Within PET-OMat-S (machine-learned potential), NiPt<sub>5</sub>Fe<sub>4</sub> [P4/mmm] is found to have a lowest optical phonon at the zone centre (negative if imaginary) of 50.66 cm⁻¹.
RhAsP [P2<sub>1</sub>] was studied in PET-OMat-S+D3(BJ) (machine-learned potential), where its lowest optical phonon at the zone centre (negative if imaginary) equals 108.3 cm⁻¹.
Sc2Ir3Ga [P-3m1] was studied in PET-MAD-S 1.6 (machine-learned potential), where its lowest optical phonon at the zone centre (negative if imaginary) equals 65.74 cm⁻¹.
Within DFT-PBEsol, Ag<sub>6</sub>Au<sub>2</sub>Mn [C2/m] is found to have a lowest optical phonon at the zone centre (negative if imaginary) of 75.01 cm⁻¹.
Within PET-OMat-S+D3(BJ) (machine-learned potential), ordered Hf<sub>0.2</sub>Zr<sub>0.8</sub>Se<sub>2</sub> [C2/m] is found to have a lowest optical phonon at the zone centre (negative if imaginary) of 40.08 cm⁻¹.
Within DFT-PBEsol, PbMgSSe [P-6m2] is found to have a lowest optical phonon at the zone centre (negative if imaginary) of 37.47 cm⁻¹.
Within PET-OMAD-S+D3(BJ) (machine-learned potential), ordered Hf<sub>0.8</sub>Ti<sub>0.2</sub>S<sub>0.2</sub>Se<sub>1.8</sub> [Cm] is found to have a lowest optical phonon at the zone centre (negative if imaginary) of 49.97 cm⁻¹.
Within PET-OMat-S (machine-learned potential), AlCu<sub>2</sub>LaMg [I-4m2] is found to have a lowest optical phonon at the zone centre (negative if imaginary) of 98.78 cm⁻¹.
Within DFT-PBEsol, GaAl4P2As3 [Imm2] is found to have a lowest optical phonon at the zone centre (negative if imaginary) of 68.53 cm⁻¹, a mean electronic relative permittivity of 9.644 and a long-wavelength refractive index (mean over directions) of 3.106.
Zn<sub>2</sub>Ni<sub>2</sub>NbTi [P-3m1] was studied in DFT-PBEsol, where its lowest optical phonon at the zone centre (negative if imaginary) equals 105.2 cm⁻¹.
BiSn<sub>2</sub>Zn [R3m] was studied in PET-MAD-S 1.6 (machine-learned potential), where its lowest optical phonon at the zone centre (negative if imaginary) equals 61.12 cm⁻¹.
ordered BeSn<sub>0.5</sub>Ge<sub>0.5</sub>P<sub>2</sub> [I-4] was studied in DFT-PBEsol, where its lowest optical phonon at the zone centre (negative if imaginary) equals 111.3 cm⁻¹.
Sn<sub>2</sub>TeS<sub>6</sub> [P-31m] was studied in rVV10, where its lowest optical phonon at the zone centre (negative if imaginary) equals 61.12 cm⁻¹.
InSbSSe<sub>2</sub> [P3m1] was studied in PET-OMat-S+D3(BJ) (machine-learned potential), where its lowest optical phonon at the zone centre (negative if imaginary) equals 36.28 cm⁻¹.
InAg<sub>2</sub>MgBa [I-4m2] was studied in DFT-PBEsol, where its lowest optical phonon at the zone centre (negative if imaginary) equals 71.41 cm⁻¹.
Within PET-OMAD-S (machine-learned potential), GaIn<sub>2</sub>AgSc<sub>4</sub> [R-3m] is found to have a lowest optical phonon at the zone centre (negative if imaginary) of 66.49 cm⁻¹.
Ga<sub>2</sub>Ru<sub>2</sub>La<sub>2</sub>C [C2/m] was studied in DFT-PBEsol, where its lowest optical phonon at the zone centre (negative if imaginary) equals 92.08 cm⁻¹.
Within DFT-r2SCAN, Ni<sub>3</sub>PtCo<sub>2</sub> [Amm2] is found to have a lowest optical phonon at the zone centre (negative if imaginary) of 86.44 cm⁻¹.
ordered In<sub>0.5</sub>Al<sub>0.5</sub>Se [I4/mcm] was studied in DFT-PBEsol, where its lowest optical phonon at the zone centre (negative if imaginary) equals 27.45 cm⁻¹.
Within rVV10, InSbTe<sub>2</sub> [P2<sub>1</sub>/m] is found to have a lowest optical phonon at the zone centre (negative if imaginary) of 14.02 cm⁻¹.
CrFe5Ni6 [C2/m] was studied in DFT-PBEsol (remark: doubtful), where its lowest optical phonon at the zone centre (negative if imaginary) equals 124.9 cm⁻¹.
Within PET-MAD-S 1.6+D3(BJ) (machine-learned potential), Ag2HgGeSSe3 [Cm] is found to have a lowest optical phonon at the zone centre (negative if imaginary) of 20.55 cm⁻¹.
Within DFT (LDA), CrSeBr [Pmmn] is found to have a lowest optical phonon at the zone centre (negative if imaginary) of 67.47 cm⁻¹.
BeCsF<sub>3</sub> [P2<sub>1</sub>2<sub>1</sub>2<sub>1</sub>] was studied in DFT-PBEsol, where its lowest optical phonon at the zone centre (negative if imaginary) equals 15.01 cm⁻¹.